First-principles data

Compound & Space group & System & Method & Remark & Result & measured \\
\hline
hafnium titanium nitride (HfTiN$_{2}$) & Pmmn & - & PET-OMat-S (machine-learned potential) & - & bulk modulus 251 GPa & - \\
Sr2CaSe3 & P-3m1 & - & DFT-PBEsol & - & orientationally averaged refractive index in the long-wavelength limit 2.359; birefringence Δn (n$_{e}$ − n$_{o}$) 0.003 & - \\
potassium calcium magnesium arsenide (K$_{2}$CaMgAs$_{2}$) & P-4m2 & - & DFT-PBEsol & - & average volume per atom 29.2 A^3/atom & - \\
hafnium zinc tin nitride (Hf$_{4}$ZnSnN$_{2}$) & P-6m2 & - & DFT-PBEsol & - & softest optical mode frequency at q = 0 (negative if unstable) 50.56 1/cm; phonon-limited basal-plane resistivity at room temperature 20.88 μΩ cm; phonon-limited resistivity along the c axis at room temperature 110.6 μΩ cm; electron-phonon interaction constant lambda 0.336; electronic mean free path at room temperature 6.836 nm & - \\
MgOCl & C2/m & - & rVV10 & - & average volume per atom 15.8 A^3/atom & - \\
magnesium mercury zinc selenide (MgHgZn$_{2}$Se$_{4}$) & I-42m & - & SevenNet-0 (machine-learned potential) & - & G$_{VRH}$ 16.87 GPa; isotropic Young's modulus in the Voigt–Reuss–Hill (VRH) scheme 45.46 GPa; elastic tensor component C$_{11}$ 60.79 GPa; elastic tensor component C$_{12}$ 42.63 GPa; elastic tensor component C$_{13}$ 43.46 GPa; elastic tensor component C$_{33}$ 66.75 GPa & - \\
GeBiSe$_{3}$ & P-31m & - & rVV10 & - & average volume per atom 28.8 A^3/atom & - \\
Sc3ZrCu2 & P4/mmm & +1.2% biaxial strain in the (001) plane & DFT-HSE06 & - & average volume per atom 19.9 A^3/atom & - \\
In4AlSb5 & I-4m2 & +0.75% shear strain between [110] and [001] & DFT-r2SCAN & without LO-TO splitting & highest phonon wavenumber at q = 0 (without LO–TO splitting) 305 1/cm & - \\
barium indium bismuth oxide (Ba$_{2}$InBiO$_{6}$) & R-3 & - & DFT-r2SCAN & - & softest optical mode frequency at q = 0 (negative if unstable) 30.09 1/cm & - \\
BaFeSeO₆ & P312 & in the unit cell of BaFeTeO₆ & DFT-r2SCAN & doubtful & magnetization M 0.22 μB per atom & - \\
Rb-Ca-Mg-Bi compound Rb$_{2}$CaMgBi$_{2}$ & P-4m2 & - & DFT-PBEsol & - & elastic tensor component C$_{13}$ 11.62 GPa; elastic tensor component C$_{33}$ 28.62 GPa; elastic tensor component C$_{44}$ 7.52 GPa; ν$_{VRH}$ 0.260; polycrystalline longitudinal sound velocity 2.646 km/s; polycrystalline transverse sound velocity 1.506 km/s & - \\
L12 CrNi$_{3}$ & - & -2% strain applied along the [001] axis & AM05+SOC & - & electronic DOS in a window of about ±0.2 eV centered on the Fermi energy 1.189 states/eV per atom; maximum local spin moment 2.119 Bohr magnetons; largest magnitude of the atomic orbital moment μ$_{L}$ 0.013 Bohr magnetons & - \\
Zr$_{3}$HfTi$_{2}$Ge$_{2}$Si & Amm2 & - & DFT-r2SCAN & - & average volume per atom 18.5 A^3/atom & - \\
TiSi4C5 & P3m1 & - & DFT (LDA) & doubtful & harmonic mean of the directional hole effective masses 0.565 m_0 & - \\
cubic perovskite CsHgF$_{3}$ & Pm-3m & -3.6% biaxial (111) strain at constant perpendicular cell length & LDA (VWN) & doubtful & harmonic mean of the directional hole effective masses 0.755 m_0 & - \\
Nb-Ru compound Nb$_{3}$Ru & Immm & - & HISS & - & theoretical electronic band gap 0.00 eV & - \\
NaLi$_{2}$TaSSe$_{3}$ & Cm & - & DFT (LDA) & - & conduction-band effective mass 1.46 m_0 & - \\
rubidium silver zinc oxide (RbAgZnO$_{2}$) & I4mm & - & DFT-HSE06 & - & theoretical electronic band gap 1.01 eV & - \\
strontium ruthenium cadmium oxide (Sr$_{2}$RuCdO$_{6}$) & C2/m & - & v2-sregTM & - & magnetization M 0.20 μB per atom & - \\
CoTaO₃ & R3̄ & in the unit cell of CoVO₃ & SCAN+rVV10 & - & magnetization M 0.40 μB per atom & - \\
LiCd2AlS4 & I-42m & - & DFT-r2SCAN & - & average volume per atom 22.5 A^3/atom & - \\
YGaO$_{2}$S & P4mm & - & DFT-PBEsol & - & low-frequency dielectric constant 12.1 & - \\
Y3Ru2In & P4/mmm & - & DFT-r2SCAN & - & formation energy from the elements -0.47 eV per atom & - \\
In$_{3}$AlAs$_{2}$Sb$_{2}$ & Cmm2 & - & DFT-r2SCAN & - & formation energy from the elements -0.32 eV per atom & - \\
Mo-Cu-Al compound Mo$_{4}$CuAl$_{3}$ & P3m1 & - & DFT-HSE06 & - & average volume per atom 15.1 A^3/atom & - \\
As$_{4}$TeSe$_{3}$Cl$_{4}$ & P1 & - & rVV10 & - & mass density 4.260 g/cm^3; average nearest-neighbor distance 2.687 angstrom; unit-cell parameter a 6.640 angstrom; unit-cell parameter b 7.646 angstrom; lattice parameter c 7.652 angstrom; mean bond length at the Se site for 3-fold coordination 2.613 angstrom & - \\
RbKP$_{2}$F$_{8}$ & C2 & - & PET-MAD-S 1.6 (machine-learned potential) & - & G$_{VRH}$ 3.62 GPa; isotropic Young's modulus in the Voigt–Reuss–Hill (VRH) scheme 10.16 GPa; ν$_{VRH}$ 0.402; polycrystalline longitudinal sound velocity 2.834 km/s; polycrystalline transverse sound velocity 1.149 km/s; θ$_{D}$ from the mean sound velocity 150.4 K & - \\
Ca$_{2}$TeF$_{2}$ & I4/mmm & - & DFT-PBEsol & - & θ$_{D}$ from the mean sound velocity 334.3 K & - \\
silver indium telluride (AgInTe$_{2}$) & P-4m2 & - & DFT-HSE06 & - & theoretical smallest valence-to-conduction band gap at the same k-point 0.669 eV & AgInTe2 (I-42d): smallest direct gap = 1.12 eV (300 K, absorption) \\
V-Co-Al compound VCo$_{3}$Al$_{2}$ & P4/mmm & +2.4% strain applied along the [001] axis & DFT-r2SCAN & doubtful: the cells may be in different spin or electronic states, so their differences needn't come from the stated change & softest optical mode frequency at q = 0 (negative if unstable) 156.7 1/cm & - \\
CrNb2CN2 & Immm & - & r2SCAN+rVV10 & - & electronic DOS in a window of about ±0.4 eV centered on the Fermi energy 0.399 states/eV per atom; maximum local spin moment 2.438 Bohr magnetons & - \\